First-principles data

| crystal | space group | case | method | energy of formation [eV per atom] |
|---|---|---|---|---|
| rubidium niobium telluride RbNbTe₂ | P6₃/mmc | - | r2SCAN+rVV10 | -0.76 |
| calcium hafnium zirconium nitride CaHf₂ZrN₄ | P6₃/mmc | - | r²SCAN | -1.91 |
| HfTi₂Ir₅ intermetallic | Amm2 | - | r²SCAN | -0.91 |
| KNa₃GeNb₂TeO₁₂ | R3 | - | r²SCAN | -2.19 |
| In₂BP₃O₁₂ | P6₃/m | - | r²SCAN | -2.32 |
| lanthanum yttrium gallium oxide La₈YGa₇O₂₄ | R-3 | - | HSE | -2.87 |
| D019 WIr₃ | - | - | r²SCAN | -0.37 |
| Co₁₆MoO₆(TeO₄)(TeO₆)₃(TeO₃)₃ | P1 | - | r2SCAN+U+rVV10 | -1.26 |
| LiAlC | F-43m | - | r²SCAN | -0.20 |
| Cu₅Ga₃Te₆I₂ | I-43m | - | r2SCAN+rVV10 | -0.28 |
| Mg₇In₂ intermetallic | P-31m | - | r²SCAN | -0.05 |
| LiIn₂S₃Cl | P4₃32 | - | r2SCAN+rVV10 | -1.13 |
| ThCuPO | P4/nmm | - | r²SCAN | -2.18 |
| bismuth aluminum telluride BiAl₂Te₄ | P4/nnc | - | r2SCAN+rVV10 | -0.47 |
| CaNi₈Al₁₀ intermetallic | P4/mmm | NSP calculation | r²SCAN | -0.54 |
| Zr₃GeO₈ | Fmm2 | - | r²SCAN | -3.19 |
| CuGePSe | Pca2₁ | - | r²SCAN | -0.22 |
| Sr₆MgFe₂WO₁₄ | P4/n | - | r2SCAN+U | -2.70 |
| HfSb₂O₇ | C2/c | - | r²SCAN | -2.11 |
| tristrontium silicate (Sr₃SiO₅) | P4/ncc | - | r²SCAN | -3.22 |
| manganese gallium sulfide Mn₉Ga₈S₂₀ | P3m1 | - | r²SCAN | -0.90 |
| ordered ScSe₀.₅S₀.₅ | R3m | - | r²SCAN | -1.98 |
| nickel copper germanide NiCu₄Ge | P4/nmm | - | r²SCAN | -0.05 |
| NaBa₂Y₃Ag₃Te₉ | Cmcm | - | r²SCAN | -1.33 |
| nickel zinc boride Ni₃ZnB₂ | C2/m | - | r²SCAN | -0.29 |
| Sr6Cd2As2S5 | R-3m | - | r2SCAN+rVV10 | -1.91 |
| barium oxide Ba₂O | P-3m1 | - | r2SCAN+rVV10 | -1.74 |
| B3ON2F | Pnnm | - | r2SCAN+rVV10 | -1.97 |
| CsLiB₂C₁₄ | Pmm2 | - | r²SCAN | -0.13 |
| Ruddlesden-Popper barium orthostannate | I4/mmm | - | r²SCAN | -2.61 |
| Al₅As₃S₃ | I2₁2₁2₁ | - | r2SCAN+rVV10 | -0.86 |
| ordered Sc₂Se₂.₅S₀.₅ | C2/m | - | HSE | -1.88 |